Computed values

β-Ga2O3 in C2/m, Zr_Ga–C_O center, -1 charge state, on the gallium site coordinated by 6 O at 1.94 to 2.08 Å and the oxygen site coordinated by 4 Ga at 1.87 to 2.08 Å
functional: DFT (r2SCAN)
remark: such values missed their lab check, which had only other elements
Ga 2p XPS binding energy shift from the pristine host (initial-state approximation, one atom 2.3 Å away from the defect center): -0.73 eV
Ga 2p XPS binding energy shift from the pristine host (initial-state approximation, one atom 2.4 Å away from the defect center): -0.71 eV
Ga 2p XPS binding energy shift from the pristine host (initial-state approximation, one atom 2.6 Å away from the defect center): -1.05 eV